[rev-vdW-DF2] SiHCl3/CoSi2(111) (Si-terminated) with 4.0 Cp/nm² preadsorbed, 1.49 nm² surface supercell (remark: this method missed its lab check on clean surfaces; the layer has a lower arrangement that the search missed; the clean surface's cell may differ in width): change in adsorption energy from the clean surface (positive if weaker) = -0.05 eV
[r2SCAN on HSE06 geometries] α-Al2O3 (space group R-3c), Ga on Al's site next to a vacancy of O, charge +1, spin 1/2, about C1 symmetry, nucleus: O with 3 Al at 1.83 to 1.98 Å and 1 Ga at 2.05 Å, 2.05 Å from the atom with the most spin (remark: this charge is never the stable one; in a test radical the isotropic part was over 25% off the all-electron value): isotropic ¹⁷O hyperfine coupling a = -37.8 MHz, axial ¹⁷O hyperfine coupling b (A∥ = a + 2b) = -8.52 MHz
[LDA on PBEsol geometries] Al (space group Fm-3m), Ar randomly substituted for Al, N_defects/N_sites = 2.9/100 (remark: many defects may have changed form on relaxing): density of states at the Fermi level = 0.42 states/(eV atom)
[PBEsol ΔSCF on r2SCAN+rVV10 geometries] hydroxylated wurtzite ZnO(0001) (5.6 bridging OH/nm²), C atom (in C2H3O2; bonded to 2 O and C) of the adsorbed product of the step OH* + AcOH → OAc* + H2O, surface coverage 0.92 nm⁻² (remark: not checked against measurements; the slab has an unscreened polarization field; the product may have lower forms; less sure, as electrons probably drifted into a level that the hole pulls down): core-level C 1s binding-energy shift (relative to C bonded to 2 O and C in gaseous AcOH) = -3.49 eV
[r2SCAN+rVV10] Si(100)-(2×1), with one H on each dimer atom, etch step (*Si)2(*SiH)Si(NH2) + HCl(g) → (*Si)2SiCl(NH2) + *SiH2 (HCl breaking the Si-Si dimer bond), 1.18 nm² cell (remark: not checked against measurements): reaction energy (from the separated reactants to the product) = -1.03 eV
[LC-ωPBE-D3(BJ)/SMD//B3LYP-D4] the aqueous cleavage of the Si-O bond of Si(OSiH3)(OH)F-OSiH3 (a cluster model of SiO2) by water (helped by NH3), 3 further explicit waters, etchant at 1 mol/L, associative path (remark: this method missed its lab check): Gibbs energy barrier at 25 °C (largest rise from the reactants or any minimum reached first) = 49.5 kJ/mol, log10 of the Eyring rate per bond in s⁻¹ (25 °C, 1 mol/L of etchant) = 4.1
[r2SCAN+rVV10] GaN(10-10) passivated with a single NH2 on every outermost Ga and a single H on every outermost N, etch step *Ga + *NH2 + HF(g) + NH3(g) → *Ga-F + NH3(g) + NH3(g) (HF turning NH2 into NH3, with NH3 as the proton's relay), 0.99 nm² supercell: change in the cell's outward dipole (after the step, with any gaseous product gone, from the surface before the step) = -0.16 e Å
[TASK] O vacancy with added 2 H near the interface of SiO2 on the polar faces of 4H-SiC, depth 0.7 Å in a-SiO2 from interface 2, on C-face 4H-SiC (000-1) (remark: one site in one model; shallow levels aren't counted): stable charge across the gap of 4H-SiC = 0.00 e